Simulation summary

| Crystal | Symmetry | Method | Remark | Bulk/shear modulus ratio | Longitudinal speed of sound [km s⁻¹] | Transverse sound velocity [km s⁻¹] | Mean sound velocity vm [km s⁻¹] | ΘD [K] | Amorphous limit of the lattice thermal conductivity [W/(m K)] |
|---|---|---|---|---|---|---|---|---|---|
| Ta10Ga6N | P-31m | r2SCAN meta-GGA | metallic, and in good metals electrons carry most of the heat | 1.73 | 5.15 | 2.94 | 3.27 | 389 | 0.98 |
| CrZrTi2S6 | R3 | r2SCAN meta-GGA | - | 1.82 | 6.38 | 3.59 | 4.00 | 447 | 1.1 |
| PaNS | P4/nmm | r2SCAN meta-GGA | - | 1.98 | 5.30 | 2.91 | 3.24 | 380 | 0.96 |
| stannite Cu2HgSnSe4 | - | r2SCAN meta-GGA | - | 2.79 | 3.72 | 1.83 | 2.06 | 210 | 0.48 |